| crystal | space group | system | functional | remark | result |
|---|---|---|---|---|---|
| cubic Hf3GeO8 | Pm-3m | fixed Hf3ZrO8 cell | r²SCAN | - | average nearest-neighbor distance 2.164 Å; ⟨dNN⟩ (Ge site, 8-fold coordination) 2.154 Å |
| MoSSe | - | sheet | GGA-PBE | - | average nearest-neighbor distance 2.452 Å; thickness between the outermost atoms 3.420 Å; a 3.251 Å; length of lattice vector b 16.87 Å; ⟨dNN⟩ (Mo site, 6-fold coordination) 2.478 Å |
| trigonal HfSnPtSe6 | P3m1 | uniaxial ε_[1-100] = +2%, ε⊥ = 0 | PBE+D3(BJ) | - | average nearest-neighbor distance 2.642 Å; min. Se–1NN distance 2.529 Å; distance from Se to its farthest first-shell neighbor 2.741 Å |
| MgSc2C2 | P-6m2 | +1% biaxial strain in the (0001) plane, other dimensions held | GGA-PBE | - | average nearest-neighbor distance 2.211 Å; min. Sc–1NN distance 2.168 Å; distance from Sc to its farthest first-shell neighbor 2.501 Å |
| ZnS | F-43m | on the lattice of ZnSe | GGA-PBEsol | - | average nearest-neighbor distance 2.440 Å; ⟨dNN⟩ (S site, 4-fold coordination) 2.440 Å |
| PtCuAl | P3m1 | on the lattice of CoCuAl | GGA-PBEsol | - | average nearest-neighbor distance 2.447 Å; ⟨dNN⟩ (Pt site, 12-fold coordination) 2.595 Å |
| trigonal WCrS2Se2 | P3m1 | strained +2.25% in shear between [11-20] and [0001] | rev-vdW-DF2 | - | average nearest-neighbor distance 2.402 Å; min. S–1NN distance 2.314 Å; distance from S to its farthest first-shell neighbor 2.413 Å |
| ZrTiSe2Te2 | - | sheet, +1.5% biaxial strain in its plane | GGA-PBE | - | average nearest-neighbor distance 2.680 Å; thickness between the outermost atoms 3.333 Å; min. Ti–1NN distance 2.582 Å; distance from Ti to its farthest first-shell neighbor 2.837 Å |
| trigonal SnSi5C6 | P3m1 | uniaxial ε_[0001] = +2.4%, ε⊥ = 0 | GGA-PBE | - | average nearest-neighbor distance 1.935 Å; min. C–1NN distance 1.877 Å; distance from C to its farthest first-shell neighbor 2.075 Å |
| Tl2TaNbO6 | P4/mmm | +3% uniaxial strain along [110], other dimensions held | GGA-PBEsol | - | average nearest-neighbor distance 2.197 Å; min. O–1NN distance 2.016 Å; distance from O to its farthest first-shell neighbor 2.048 Å |
| trigonal ordered Sc0.5Al0.5N | P3m1 | fixed InAlN2 cell | GGA-PBEsol | - | average nearest-neighbor distance 1.983 Å; ⟨dNN⟩ (Sc site, 4-fold coordination) 2.088 Å |
| monoclinic ordered RbTa0.5Nb0.5O3 | Pm | fixed K2TaNbO6 cell | GGA-PBEsol | - | average nearest-neighbor distance 2.111 Å; ⟨dNN⟩ (Rb site, 12-fold coordination) 2.825 Å |
| hexagonal NbW2MoSe8 | P-6m2 | fixed NbW2MoS8 cell | r²SCAN+rVV10 | - | average nearest-neighbor distance 2.510 Å; ⟨dNN⟩ (Se site, 3-fold coordination) 2.510 Å |
| rhombohedral ScInAl2O6 | R3 | fixed ScGaAl2O6 cell | GGA-PBEsol | - | average nearest-neighbor distance 1.889 Å; ⟨dNN⟩ (In site, 6-fold coordination) 2.165 Å |
| tetragonal ordered Mg0.75Cd0.125Zn0.125O | P4/mmm | uniaxial ε_[001] = +2%, ε⊥ = 0 | GGA-PBEsol | - | average nearest-neighbor distance 2.127 Å; min. O–1NN distance 2.053 Å; distance from O to its farthest first-shell neighbor 2.323 Å |
| monoclinic Ni3Cu3Sn2 | Pm | strained +4.5% in shear between [010] and [001] | GGA-PBEsol | - | average nearest-neighbor distance 2.544 Å; min. Sn–1NN distance 2.576 Å; distance from Sn to its farthest first-shell neighbor 2.736 Å |
| trigonal Al2NP | P3m1 | strained +4.5% in shear between [0001] and [1-100] | r²SCAN | - | average nearest-neighbor distance 2.018 Å; min. P–1NN distance 2.235 Å; distance from P to its farthest first-shell neighbor 2.358 Å |
| tetragonal NaPtGe3 | I4mm | fixed SrPtGe3 cell | GGA-PBEsol | - | average nearest-neighbor distance 2.642 Å; ⟨dNN⟩ (Na site, 17-fold coordination) 3.402 Å |
| tetragonal ordered PtGe0.5Si0.5 | P4/mmm | fixed Ru2GeSi cell | GGA-PBE | - | average nearest-neighbor distance 2.587 Å; ⟨dNN⟩ (Pt site, 8-fold coordination) 2.587 Å |
| rhombohedral CdMnAsCl | R3m | +2% biaxial strain in (10-10), no Poisson relaxation | GGA-PBE | not the ground state | average nearest-neighbor distance 2.569 Å; min. Mn–1NN distance 2.535 Å; distance from Mn to its farthest first-shell neighbor 2.610 Å |
| Sc3SbSe6 | - | sheet | DFT-LDA | - | average nearest-neighbor distance 2.618 Å; thickness between the outermost atoms 6.371 Å; a 3.808 Å; length of lattice vector b 6.657 Å; ⟨dNN⟩ (Sc site, 6-fold coordination) 2.682 Å |
| Ta2TiC3 | P-3m1 | +3% uniaxial strain along [0001], other dimensions held | GGA-PBEsol | - | average nearest-neighbor distance 2.216 Å; min. C–1NN distance 2.207 Å; distance from C to its farthest first-shell neighbor 2.239 Å |
| rhombohedral AlInO3 | R32 | fixed ScInO3 cell | GGA-PBEsol | - | average nearest-neighbor distance 2.073 Å; ⟨dNN⟩ (Al site, 6-fold coordination) 2.052 Å |
| Zr3Nb2WN6 | Cmmm | on the lattice of Ti3Nb2WN6 | GGA-PBEsol | - | average nearest-neighbor distance 2.138 Å; ⟨dNN⟩ (Zr site, 6-fold coordination) 2.143 Å |